First-principles data

Within DFT (PBEsol), ZnInAsSe (space group No. 160) is found to have a Hill shear modulus of 25.84 GPa, a VRH Young's modulus of 67.52 GPa, a second-order elastic constant C11 of 98.09 GPa, a second-order elastic constant C12 of 40.89 GPa, a second-order elastic constant C13 of 34.79 GPa and a second-order elastic constant C33 of 106.1 GPa.
In3PAsSb (space group No. 20) was studied in HSE06 hybrid DFT, where its formation enthalpy equals -0.29 eV atom⁻¹.
BaLaPd2P2 (space group P-3m1) (at 6 GPa) was studied in HSE06 hybrid DFT, where its D(E) averaged from about 0.2 eV below to about 0.2 eV above EF equals 0.207 states/eV per atom.
MnInGaTe4 (space group No. 82) was studied in r2SCAN meta-GGA (remark: not the ground state), where its second-order elastic constant C33 equals 42.00 GPa, its second-order elastic constant C44 equals 20.81 GPa, its highest spin moment of any atom equals 4.517 μB, its isotropic Poisson ratio (VRH) equals 0.266, its polycrystalline longitudinal elastic wave velocity vl equals 3.057 km/s and its transverse wave speed cT in a polycrystalline solid equals 1.726 km/s.
magnesium hexafluoroantimonate (space group No. 2) was studied in r²SCAN+D3(BJ), where its theoretical density equals 4.236 g/cm3, its average nearest-neighbor distance ⟨dNN⟩ equals 1.900 Å, its lattice constant a equals 4.975 Å, its lattice constant b equals 5.353 Å and its average bond length from Sb to its 6 closest atoms equals 1.901 Å.
K2ZnGeCl6 (space group No. 146) was studied in r²SCAN+SOC, where its formation enthalpy equals -1.57 eV atom⁻¹.
CaPtP (space group No. 109) was studied in DFT (PBEsol), where its electron-phonon resistivity at 300 K equals 31.6 uOhm cm.
Within r²SCAN+rVV10, Y2CuZnAs2O2 (space group No. 115) is found to have a volume of 16.6 Å3/atom.
Within SevenNet-0 (machine-learned potential), SrPtH4 (space group No. 71) is found to have a volume of 13.4 Å3/atom.
TaRhNiMn (space group No. 119) was studied in r²SCAN+rVV10 (remark: not the ground state), where its formation enthalpy equals -0.36 eV atom⁻¹.
La3YIn2Se3S3 (space group No. 8) was studied in r2SCAN meta-GGA (remark: without LO-TO splitting), where its maximum zone-center phonon frequency (no LO-TO splitting) equals 231 1/cm.
zircon-type yttrium vanadate (sheared by +4.5% between the [001] and [100] axes) was studied in HSE06 hybrid DFT, where its average nearest-neighbor distance ⟨dNN⟩ equals 1.793 Å, its smallest first-neighbour distance of yttrium equals 2.293 Å and its longest Y bond length in the first coordination shell equals 2.480 Å.
LaZn3In (space group No. 107) was studied in r2SCAN meta-GGA, where its volume equals 21.2 Å3/atom.
Within PET-MAD-S 1.6+D3(BJ) (machine-learned potential), ZrSSe (space group P3m1) (+3% biaxial strain in the (0001) plane) is found to have an energy relative to the unstrained structure of 19.74 meV atom⁻¹ and a mean biaxial stress (tension positive) of 4.205 GPa.
Within rev-vdW-DF2, Cd2PtAg (space group P4/mmm) (on the lattice of Mg2PtAg) is found to have a D(E) averaged from about 0.2 eV below to about 0.2 eV above EF of 0.306 states/eV per atom and a Fermi velocity averaged over the Fermi surface of 10.12 10⁵ m/s.
dicesium plutonium hexachloride (space group No. 164) (under biaxial strain of +2.4% in the (11-20) plane) was studied in HSE06 hybrid DFT, where its net magnetic moment μ equals 0.44 μB/atom.
molybdenum dinitride (space group No. 194) (under 20 GPa) was studied in DFT (PBEsol), where its computed smallest direct gap equals 1.464 eV.
SrCo3O4 (space group P4/mmm) was studied in SevenNet-l3i5 (machine-learned potential), where its volume equals 14.3 Å3/atom.
Within r²SCAN+SOC, ZrTiAs (space group No. 139) (under 10 GPa) is found to have a volume of 16.6 Å3/atom.
BaAsH (space group No. 160) (in the unit cell of BaPH) was studied in r²SCAN-L, where its computed VBM–CBM gap equals 0.75 eV.
Within r2SCAN meta-GGA, BaCdPt2In (space group No. 22) is found to have a D(E) averaged from about 0.2 eV below to about 0.2 eV above EF of 0.452 states/eV per atom.
Within vdW-DF3-opt2, boron nitride (space group No. 42) (sheared by +5.4% between the [001] and [010] axes) is found to have a computed VBM–CBM gap of 3.34 eV. As measured, unstrained BN (hexagonal (α-BN), P63/mmc) has a band gap of 6.0 eV (approximate).
Al2Co (space group P4/mmm) was studied in EAM (force field), where its Hill shear modulus equals 30.64 GPa, its VRH Young's modulus equals 83.15 GPa, its maximum phonon frequency at Γ (simulation cell) equals 366.6 1/cm, its isotropic Poisson ratio (VRH) equals 0.357, its polycrystalline longitudinal elastic wave velocity vl equals 6.104 km/s and its transverse wave speed cT in a polycrystalline solid equals 2.879 km/s.
Within PBEsol+DMFT, Ni9FeSn2 (space group Immm) is found to have a maximum dynamically screened moment of a d shell in the paramagnetic state of 2.478 μB and a largest instantaneous d-shell moment m_inst of 2.716 μB.
CaMn2As2 (space group P-3m1) (+3% biaxial strain in the (0001) plane) was studied in SevenNet-l3i5 (machine-learned potential) (remark: not the ground state), where its energy relative to the unstrained structure equals 10.03 meV atom⁻¹ and its mean biaxial stress (tension positive) equals 2.482 GPa.
Within r2SCAN meta-GGA, PbCd5Te6 (space group No. 146) is found to have a formation enthalpy of -0.50 eV atom⁻¹.
Within HSE06 hybrid DFT, SiGe3O8 (space group No. 10) is found to have a computed smallest direct gap of 4.438 eV.
Within PET-OMat-S (machine-learned potential), SrNiCuZn (space group No. 160) is found to have a second-order elastic constant C44 of 12.42 GPa, an isotropic Poisson ratio (VRH) of 0.308, a polycrystalline longitudinal elastic wave velocity vl of 3.916 km/s, a transverse wave speed cT in a polycrystalline solid of 2.061 km/s and a θD from elastic constants of 251.2 K.
Within HSE06 hybrid DFT, CrFe4Pd (space group No. 216) is found to have a net magnetic moment μ of 2.72 μB/atom.
Within Tersoff (force field), ZnO (space group P3m1) (+2.4% biaxial strain in the (0001) plane, other dimensions held) is found to have a lowest Γ-point phonon frequency excluding acoustic modes (imaginary reported as negative) of 86.02 1/cm.
Within DFT-LDA, Pd3Pt (space group I4/mmm) is found to have a D(E) averaged from about 0.2 eV below to about 0.2 eV above EF of 1.971 states/eV per atom and a Fermi velocity averaged over the Fermi surface of 2.789 10⁵ m/s.
Al3GaS4Se2 (space group No. 8) was studied in DFT-LDA, where its volume equals 23.3 Å3/atom.